Formula  Space group  Case  Functional  Remark  Electron affinity χ [eV]
Sn$_2$Ge$_3$SeTe$_4$  Imm2  (100) facet, 6.3 Å thin film  DFT (r2SCAN)  -  4.52
PdP2S6  C2  sheet, 1 layer  DFT (r2SCAN)  -  5.43
CsBeCl$_3$  C2/m  (110) facet, 20.9 Å thin film  hybrid DFT (HSE06)  -  0.85
Fe$_2$Ga$_2$S$_5$  P$\bar{3}$m1  nanosheet, 1 layer thick  hybrid DFT (HSE06)  not the ground state  3.24